First-principles data

Crystal  Space group  System  Theory  Result  measured
In6AlP2As5  No. 160  Si atom occupying an As lattice site (site 5 of 5), x_Si = 20%  HSE06  calculated gap between filled and empty levels 0.000 eV  -
MnCoPt2Pd2Ni10  I4/mmm  -  MACE-MPA-0 (machine-learned potential)  formation energy -0.03 eV/atom  -
Mg2Au3Bi  P4/mmm  -  r²SCAN  lattice constant a 3.332 Å; lattice constant c 10.68 Å  -
galena (PbS)  Fm-3m  -  MS1  reflectance at 589 nm 47.15 %; refractive index at 589 nm 5.228; extinction coefficient at 589 nm 0.882; refractive index at 193 nm 0.981; extinction coefficient at 193 nm 1.586  refractive index = 4.2 (at 1900 nm, 298 K)
Ti6Ni7Al16  Fm-3m  Fe substituting for Ni (site 1 of 2), 1 in 7  HISS  density of states within about 0.4 eV of the Fermi level 0.277 states/eV per atom  -
CaPd2Au10  No. 2  neutral vacancy on the Au sublattice (10-fold site), calculated in a cell of 26 atoms  r²SCAN  mean outward shift of the defect site's first shell of neighbours -0.098 Å; largest shift of a host atom 0.189 Å  -
W2TiMoTe8  No. 25  neutral interstitial Te, calculated in a cell of 24 atoms  HSE06  density of states within about 0.4 eV of the Fermi level 0.166 states/eV per atom  -
V2MoB6  P6/mmm  Mn substituting for V, 1 in 6  BLYP  density of states within about 0.4 eV of the Fermi level 0.439 states/eV per atom; spin polarisation near the Fermi level 2.83 %; net spin moment of the cell 2.257 μB; largest spin moment on one atom 2.142 μB  -